Computed values

DFT (PBEsol) gives a neutral O vacancy (next to 3 Al) in GaAlO3 (space group Cm) (30-atom cell) a mean outward shift of the defect site's first shell of neighbours of -0.019 Å and a largest shift of a host atom of 0.191 Å. r2SCAN+D3(BJ) gives a neutral S vacancy in Ga2SeS (space group P-6m2) (32-atom cell) a mean outward shift of the defect site's first shell of neighbours of -0.130 Å and a largest shift of a host atom of 0.130 Å. PBE+D3(BJ) predicts that the neutral S vacancy (Vac_S) (next to 3 W) in hexagonal WVS4 (space group P-6m2) (24-atom supercell) has a mean outward shift of the defect site's first shell of neighbours of -0.035 Å and a largest shift of a host atom of 0.047 Å. DFT (PBEsol) predicts that the neutral Ge vacancy (V_Ge) (site 1 of 15) in monoclinic ordered Ge0.9375Si0.0625 (space group Pm) (32-atom supercell) has a mean outward shift of the defect site's first shell of neighbours of -0.347 Å and a largest shift of a host atom of 0.447 Å. DFT (PBEsol) gives a neutral Al-on-Sc antisite in Sc2Ta2Al3 (space group Cmmm) (28-atom cell) a mean outward shift of the defect site's first shell of neighbours of -0.003 Å and a largest shift of a host atom of 0.060 Å. DFT (r2SCAN) predicts that the neutral Te vacancy (V_Te) (next to 2 Mg and 2 Zn) in orthorhombic MgZn2Te3 (space group Imm2) (30-atom supercell) has a mean outward shift of the defect site's first shell of neighbours of -0.301 Å and a largest shift of a host atom of 0.991 Å. DFT (PBE) predicts that a neutral C antisite on the Si site (C_Si) in orthorhombic SnSi2C3 (space group Imm2) (30-atom supercell) has a mean outward shift of the defect site's first shell of neighbours of -0.233 Å and a largest shift of a host atom of 0.244 Å. DFT (PBE) predicts that the neutral N vacancy (V_N) (next to 3 Ga and 1 In) in rhombohedral ordered In0.5Ga0.5N (space group R3m) (28-atom supercell) has a mean outward shift of the defect site's first shell of neighbours of 0.066 Å and a largest shift of a host atom of 0.322 Å. DFT (PBEsol) predicts that a neutral O vacancy (site 5 of 9) in La5YO9 (space group Cm) (30-atom cell) has a mean outward shift of the defect site's first shell of neighbours of 0.056 Å and a largest shift of a host atom of 0.111 Å. DFT (PBE) predicts that a neutral Ti vacancy in TiO2 (space group Pnma) (24-atom cell) has a mean outward shift of the defect site's first shell of neighbours of 0.347 Å and a largest shift of a host atom of 1.062 Å. DFT (r2SCAN) gives the neutral Se vacancy (V_Se) in tetragonal ZrOSe (space group P4/nmm) (24-atom supercell) a mean outward shift of the defect site's first shell of neighbours of -0.036 Å and a largest shift of a host atom of 0.115 Å. DFT (PBE) gives the neutral C vacancy (V_C) (site 5 of 5) in rhombohedral ordered Sn0.2Si0.8C (space group R3m) (30-atom supercell) a mean outward shift of the defect site's first shell of neighbours of -0.026 Å and a largest shift of a host atom of 0.200 Å. DFT (PBEsol) gives the neutral In vacancy (V_In) in orthorhombic YScIn2N4 (space group Pmmm) (32-atom supercell) a mean outward shift of the defect site's first shell of neighbours of 0.145 Å and a largest shift of a host atom of 0.180 Å. DFT (PBEsol) gives a neutral Nb-on-V antisite in NbVN2 (space group Pmm2) (32-atom cell) a mean outward shift of the defect site's first shell of neighbours of 0.045 Å and a largest shift of a host atom of 0.045 Å. DFT (PBE) predicts that the neutral Ge vacancy (V_Ge) (site 1 of 2) in monoclinic ordered Ge0.75Si0.25O2 (space group P2/m) (48-atom supercell) has a mean outward shift of the defect site's first shell of neighbours of 0.070 Å and a largest shift of a host atom of 0.101 Å. DFT (PBE) gives a neutral Mo antisite on the Ta site (Mo_Ta) in trigonal TaMo3N4 (space group P-3m1) (32-atom supercell) a mean outward shift of the defect site's first shell of neighbours of -0.005 Å and a largest shift of a host atom of 0.015 Å. DFT (PBEsol) gives a neutral Au antisite on the As site (Au_As) (3-fold site) in trigonal BaAuInAs2 (space group P3m1) (30-atom supercell) a mean outward shift of the defect site's first shell of neighbours of 0.004 Å and a largest shift of a host atom of 0.223 Å. DFT (PBE) gives the neutral Si vacancy (V_Si) (site 8 of 9) in trigonal Si3C (space group P3m1) (36-atom supercell) (remark: doubtful: the result may have an error that comes from the set-up or the analysis) a mean outward shift of the defect site's first shell of neighbours of 0.015 Å. PBE+D3(BJ) predicts that a neutral Sn vacancy in Sn2GeSe6 (space group C2/m) (27-atom cell) has a mean outward shift of the defect site's first shell of neighbours of -0.429 Å and a largest shift of a host atom of 2.267 Å. DFT (PBE) gives the neutral Ni vacancy (V_Ni) in rhombohedral NiAu (space group R-3m) (32-atom supercell) a mean outward shift of the defect site's first shell of neighbours of 0.032 Å and a largest shift of a host atom of 0.162 Å. DFT (r2SCAN) gives the neutral Si vacancy (V_Si) (site 2 of 4) in orthorhombic ordered Ge0.2Si0.8 (space group Imma) (30-atom supercell) a mean outward shift of the defect site's first shell of neighbours of -0.119 Å and a largest shift of a host atom of 0.184 Å. DFT (PBEsol) predicts that the neutral Sr vacancy (V_Sr) in rhombohedral Sr2LaRuO6 (space group R-3) (30-atom supercell) (remark: not the ground state) has a mean outward shift of the defect site's first shell of neighbours of 0.193 Å and a largest shift of a host atom of 0.248 Å. DFT (PBE) gives a neutral Ge vacancy (site 1 of 4) in Ge4Si (space group P-1) (30-atom cell) a mean outward shift of the defect site's first shell of neighbours of -0.608 Å and a largest shift of a host atom of 2.213 Å. DFT (PBEsol) predicts that the neutral N vacancy (V_N) (site 1 of 4) in trigonal CrMoN2 (space group P3m1) (32-atom supercell) has a mean outward shift of the defect site's first shell of neighbours of 0.018 Å and a largest shift of a host atom of 0.163 Å. DFT (PBE) predicts that the neutral Ti vacancy (V_Ti) (site 1 of 2) in orthorhombic WTi3O8 (space group Cmmm) (24-atom supercell) has a mean outward shift of the defect site's first shell of neighbours of 0.165 Å and a largest shift of a host atom of 0.217 Å. DFT (PBE) gives a neutral Co vacancy in BeCo2O3 (space group Imm2) (30-atom cell) a mean outward shift of the defect site's first shell of neighbours of 0.109 Å and a largest shift of a host atom of 0.166 Å. DFT (PBEsol) gives the neutral O vacancy (V_O) in rhombohedral BiRuO3 (space group R3c) (30-atom supercell) a mean outward shift of the defect site's first shell of neighbours of -0.180 Å and a largest shift of a host atom of 0.460 Å. DFT (PBEsol) predicts that the neutral Bi vacancy (V_Bi) in rhombohedral perovskite BiAlO3 (40-atom supercell) has a mean outward shift of the defect site's first shell of neighbours of 0.144 Å and a largest shift of a host atom of 0.238 Å. DFT (PBE) gives a neutral Si antisite on the Ge site (Si_Ge) in monoclinic ordered Ge0.5Si0.5O2 (space group Pc) (24-atom supercell) a mean outward shift of the defect site's first shell of neighbours of -0.129 Å and a largest shift of a host atom of 0.163 Å. DFT (r2SCAN) gives a neutral In antisite on the Sb site (In_Sb) in orthorhombic In4P2AsSb (space group Amm2) (32-atom supercell) a mean outward shift of the defect site's first shell of neighbours of 0.003 Å and a largest shift of a host atom of 0.267 Å. DFT (PBEsol) predicts that a neutral Nb antisite on the Ta site (Nb_Ta) in hexagonal ordered Ta0.5Nb0.5C (space group P-6m2) (32-atom supercell) has a mean outward shift of the defect site's first shell of neighbours of 0.011 Å and a largest shift of a host atom of 0.013 Å. DFT (PBEsol) predicts that a neutral Ir antisite on the Ni site (Ir_Ni) (site 3 of 3) in monoclinic Ni3IrSi4 (space group Pm) (32-atom supercell) has a mean outward shift of the defect site's first shell of neighbours of 0.051 Å and a largest shift of a host atom of 0.125 Å.